{"compound": "θ-Al2O3", "space_group": "C2/m", "system": "vacancy of Al next to interstitial H, charge +1, spin 3/2, on the Al site with 4 O at a mean 1.77 Å, about Cs symmetry, nucleus: O with 3 Al at 1.75 to 1.85 Å, 2.65 Å from the atom with the most spin, mean of 2 alike", "method": "DD-PBE0 on HSE06 geometries", "isotropic ¹⁷O hyperfine coupling a [MHz]": -2.72, "axial ¹⁷O hyperfine coupling b (A∥ = a + 2b) [MHz]": -1.50, "quadrupole coupling eQVzz/h of ¹⁷O [MHz]": 3.71, "net spin on the atom (in its Voronoi cell) [electrons]": 0.025}
{"compound": "monoclinic zirconia", "space_group": "P21/c, monoclinic", "system": "aluminum–chlorine complex (AlZr–ClO), charge +1, spin 1/2, on the O site with 3 Zr at a mean 2.09 Å, about C1 symmetry, nucleus: O with 3 Zr at 2.06 to 2.17 Å, 2.65 Å from the atom with the most spin", "method": "r2SCAN on HSE06 geometries", "remark": "this charge is never the stable one; in a test radical the isotropic part was over 25% off the all-electron value", "isotropic ¹⁷O hyperfine coupling a [MHz]": -13.5, "axial ¹⁷O hyperfine coupling b (A∥ = a + 2b) [MHz]": -14.1}
{"compound": "ordered Hf0.5Zr0.5O2", "space_group": "Pc, monoclinic", "system": "tungsten–hydrogen complex (W_Hf–H_i), polar orthorhombic phase, Hf and Zr in alternate (001) planes, charge -1, spin 1, about C1 symmetry, nucleus: O with 2 Zr at 2.01 to 2.14 Å, 1 W at 2.05 Å and 1 H at 2.30 Å, 2.05 Å from the atom with the most spin", "method": "PBEsol on HSE06 geometries", "isotropic ¹⁷O hyperfine coupling a [MHz]": -3.73, "axial ¹⁷O hyperfine coupling b (A∥ = a + 2b) [MHz]": 3.30, "net spin on the atom (in its Voronoi cell) [electrons]": 0.108}
{"compound": "monoclinic hafnium oxide", "space_group": "P21/c, monoclinic", "system": "fluorine–scandium complex (FO–ScHf), charge -1, spin 1/2, on the O site with 3 Hf at a mean 2.08 Å, about C1 symmetry, nucleus: O with 4 Hf at 2.12 to 2.28 Å, 2.13 Å from the atom with the most spin", "method": "HSE06", "isotropic ¹⁷O hyperfine coupling a [MHz]": -4.25, "axial ¹⁷O hyperfine coupling b (A∥ = a + 2b) [MHz]": -7.07, "quadrupole coupling eQVzz/h of ¹⁷O [MHz]": 0.39, "field-gradient asymmetry η": 0.70, "net spin on the atom (in its Voronoi cell) [electrons]": 0.089, "net p spin on the atom (in its PAW sphere) [electrons]": 0.021}
{"compound": "β-gallium oxide", "space_group": "C2/m, monoclinic", "system": "carbon–lithium complex (C_O–Li_i), charge 0, spin 1/2, on the O site with 4 Ga at a mean 2.01 Å, about C1 symmetry, nucleus: O with 4 Ga at 1.87 to 2.12 Å, 3.09 Å from the atom with the most spin", "method": "r2SCAN on HSE06 geometries", "remark": "this charge is never the stable one; in a test radical the isotropic part was over 25% off the all-electron value", "isotropic ¹⁷O hyperfine coupling a [MHz]": -19.3, "axial ¹⁷O hyperfine coupling b (A∥ = a + 2b) [MHz]": -6.92}
{"compound": "HfSiO4", "space_group": "I41/amd", "system": "Sn on Hf's site, charge +1, spin 1/2, about C1 symmetry, nucleus: O with 1 Si at 1.61 Å, 1 Sn at 2.22 Å and 1 Hf at 2.26 Å, 2.52 Å from the atom with the most spin", "method": "DD-PBE0 on HSE06 geometries", "isotropic ¹⁷O hyperfine coupling a [MHz]": -3.36, "axial ¹⁷O hyperfine coupling b (A∥ = a + 2b) [MHz]": -8.25, "quadrupole coupling eQVzz/h of ¹⁷O [MHz]": 4.70, "net spin on the atom (in its Voronoi cell) [electrons]": 0.046}
{"compound": "rutile GeO2", "space_group": "P42/mnm", "system": "Ru on Ge's site, charge +1, spin 3/2, about D2h symmetry, nucleus: O with 2 Ge at 1.89 Å and 1 Ru at 1.94 Å, 1.94 Å from the atom with the most spin, mean of 2 alike", "method": "PBEsol on HSE06 geometries", "remark": "not a gapped ground state in this method", "isotropic ¹⁷O hyperfine coupling a [MHz]": -0.04, "axial ¹⁷O hyperfine coupling b (A∥ = a + 2b) [MHz]": -4.22, "quadrupole coupling eQVzz/h of ¹⁷O [MHz]": 6.80, "net spin on the atom (in its Voronoi cell) [electrons]": 0.103}
{"compound": "alpha-quartz silica", "space_group": "P3221, trigonal", "system": "zirconium–zirconium complex (ZrSi–ZrSi), charge +1, spin 1/2, about C1 symmetry, nucleus: O with 1 Si at 1.62 Å and 1 Zr at 1.93 Å, 2.47 Å from the atom with the most spin", "method": "r2SCAN on HSE06 geometries", "remark": "in a test radical the isotropic part was over 25% off the all-electron value", "isotropic ¹⁷O hyperfine coupling a [MHz]": -23.9, "axial ¹⁷O hyperfine coupling b (A∥ = a + 2b) [MHz]": -15.0}